{"compound": "TlPb₅Sn₂S₄Se₄", "space_group": "P1, triclinic", "system": "middle impurity pair", "method": "DFT (r2SCAN)", "minimum Tl–Tl separation [Å]": 6.063}